Br₂ICl in C2/m, (001) plane strained biaxially by +3%, remaining dimensions unchanged by r2SCAN+D3(BJ) (remark: doubtful: it relaxed to a cell whose proportions differ from the given one's by over 8%) => E(ε) − E(0) 4.579 meV per atom, avg. in-plane stress (+ = tension) 0.680 GPa
Hg₃CdSTe₃ in Amm2 by DFT (r2SCAN) (remark: without LO-TO splitting) => highest Γ-point phonon frequency 212 cm⁻¹
intermetallic IrCu₂ in P3̄m1 by vdW-DF-C09 => volume per atom 12.6 Å³/atom
Sc2In2AlN5 in R-3m by DFT (r2SCAN) => volume per atom 11.3 Å³/atom
HfSi₂ (hafnium silicide) in Cmcm, constrained to the NbSi₂ lattice by DFT-PBEsol => softest optical mode frequency at q = 0 (negative if unstable) 133.0 cm⁻¹
Pt2NiGa in P4/mmm by hybrid DFT (HSE06) (remark: doubtful: the run may have ended in a false, metastable or unconverged electronic or spin state; without LO-TO splitting) => highest Γ-point phonon frequency 225 cm⁻¹
Tl₂AsF₅ in I4mm by DFT-PBEsol => theoretical lowest direct band-gap energy E_dir 3.622 eV
Au₂CrO₂ (gold chromium oxide) in P3̄m1, under biaxial strain of +1% in the (0001) plane by DFT-PBEsol => softest optical mode frequency at q = 0 (negative if unstable) 27.19 cm⁻¹
BaCa4Te5 in C2/m by DFT-PBEsol (remark: doubtful) => electron effective mass 0.35 m0
intermetallic TaPt in P4/nmm by DFT (r2SCAN) => DOS within ~0.2 eV of EF 0.426 states/eV per atom, mean Fermi velocity ⟨vF⟩ 5.999 10⁵ m/s, G_VRH 91.45 GPa, Young's modulus E in the Hill approximation 244.4 GPa, C11 315.3 GPa, C12 250.8 GPa
WTiGe₂Si₂ in F222 by AM05 => formation energy per atom -0.39 eV/atom
PbGe₇ (lead germanide) in Pmm2 by hybrid DFT (HSE06) => volume per atom 24.9 Å³/atom
Cd3ZnTe3S in Pmm2 by Stillinger-Weber (force field) => polycrystalline shear wave velocity 2.051 km s⁻¹, elastic-constant Debye temperature TD 219.6 K
Zr₃Te₂Se in R32 by HISS (remark: without LO-TO splitting) => highest Γ-point phonon frequency 245 cm⁻¹
intermetallic Hf₃Sn in P6₃/mmc by PBEsol+SOC => DOS within ~0.2 eV of EF 0.780 states/eV per atom
Zn₂CdSeTe₂ in I4̄m2 by DFT-PBEsol => theoretical lowest direct band-gap energy E_dir 0.757 eV